At the LAK on r²SCAN geometries level, a Ga atom (bonded to 5 O; 2.72 Å from the defect) at an O vacancy holding two H (charge +2; as one H on metal and a hydroxyl; the missing O was bonded to 1 In and 2 Ga; nearest metals Ga at 1.6 Å, In at 2.1 Å, Ga at 2.7 Å, Ga at 3.0 Å and In at 3.2 Å) in amorphous In-Ga oxide (In:Ga = 1:1) (remark: such values missed their lab check; a learned potential made the glass) shows a ⁷¹Ga quadrupole coupling constant (C_Q) of -7.6 MHz.

According to r2SCAN, interstitial Mo diffusion in Al1 N2 Ti1 (space group #141) (chemically ordered alloy) has a Bader charge on Mo at the saddle point of -0.30 e, a Mo magnetic moment at the saddle point of 0.0 μ_B, a relaxation volume at the saddle point of 29.6 Å3, a minimum Mo-N distance at the transition state of 1.96 Å, a minimum Mo-Al distance at the transition state of 2.25 Å and a minimum Mo-Ti distance at the transition state of 2.35 Å.

According to HISS, a triply Si-backbonded Si dangling-bond defect with additional Cl close to where HfO$_2$ meets the (001) face of silicon (0.7 Å deep in Si, interface 2, bottom Si(001)/HfO$_2$ interface) (remark: one site in one model; shallow levels aren't counted; a lower structure may be missing; the passivant also bonds to other atoms) has a stable charge q for E$_V$ ≤ E$_F$ ≤ E$_C$ of Si of 0.00 e.

At the RPBE on rescaled rev-vdW-DF2 geometries level, Mo_Nb in the outermost atomic layer of Nb(110) (remark: the same calculation in rev-vdW-DF2 missed its lab check on pure metals) shows a substitutional formation energy E$_{form}$ (Mo supplied by solid molybdenum, Nb removed to solid niobium) of 0.08 eV and an E$_{seg}$ (vs. equivalent site 4.6 Å deep, negative when this site is preferred) of 0.34 eV.

At the B3LYP-D4/C-PCM level, the first intermediate in the aqueous cleavage of the Ge-Ge bond of GeH(OH)2-GeH3 (a cluster model of germanium) by HF2⁻ (3 further explicit waters, etchant at 1 mol/L, associative path; at this point: adduct) shows a d(Ge–Ge) for the bond to the leaving group of 2.436 Å, a germanium–fluorine distance in the new bond of 1.991 Å and a ∠(new ligand–central atom–leaving group) of 92 degrees.

According to rev-vdW-DF2, one S atom filling a monovacancy 2.2 Å beneath the Ir(111) surface (remark: this method missed its lab check on pure metals) has a reaction energy for substituting S for Ir, consuming H$_2$S(g) and releasing H$_2$(g) and Ir(s) of 1.72 eV and an E$_{seg}$ (vs. equivalent site 4.4 Å deep, negative when this site is preferred) of -0.59 eV.

According to harmonic transition-state theory on RPBE//rev-vdW-DF2, Al(CH3)Cl2* dissociation into AlCl2* and CH3* on Ru(0001) (remark: no saddle, as the path falls straight to the products) has a common logarithm of the rate constant of the back reaction in s⁻¹ per site, at 300 °C and unit coverages of 9.8 and a log10 of the reaction probability per gas-surface collision at 300 °C of 0.0.

According to r2SCAN, P_Ni at the Σ5 (210)[001] STGB of CsCl-type NiAl (solute at the Ni site with the most free volume, 1 atom per 0.73 nm²) (remark: not checked against measurements) has a ΔE$_{seg}$ from a substitutional site in bulk NiAl (negative = attractive) of -0.48 eV.

According to HSE06, interstitial Al in wurtzite AlN (space group P63mc) (charge 0, spin 1/2, about Cs symmetry, nucleus: Al with 4 N at 1.89 to 2.12 Å and 1 Al at 2.48 Å, 3.0 Å from the atom with the most spin, mean of 2 alike) (remark: the isotropic part lacks core polarization) has an a$_{iso}$(²⁷Al) of 33.2 MHz and an axial part b of the aluminum-27 hyperfine interaction (A∥ = A$_{iso}$ + 2b) of 8.59 MHz.

At the CCSD(T)//ωB97X-D3(BJ) level, the gas-phase dissociative ionization e⁻ + CF3C≡CF → CF3 + C2F⁺ + 2 e⁻ (parent molecule: tetrafluoropropyne) shows a thermochemical threshold E$_{th}$(0 K) of 16.61 eV.

At the r²SCAN ΔSCF on HSE06 geometries level, a Hf atom (bonded to 6 O at 1.98 to 2.22 Å; 2.3 Å from the defect's centre; 3.7 Å into the amorphous HfO2 from the interface) at an O vacancy (charge +2; 4.1 Å into the amorphous HfO2 from the interface) in a stack of HfO$_2$ on Al$_2$O$_3$ (both amorphous) (remark: atoms' shifts narrowly missed their lab check; one small model of the interface; the frozen core made Hf's shifts 21% too large in test molecules) shows a defect-induced shift in the Hf 4f binding energy of the same atom of 0.56 eV.

At the LAK level, a MIM capacitor stack with an amorphous Al$_2$O$_3$ dielectric and Pt(111) electrodes (interface #1) (remark: one small model of the interface; run without spin; the same calculation in HSE06 failed its lab check) shows an electron Schottky barrier height at the metal/oxide interface of 2.68 eV.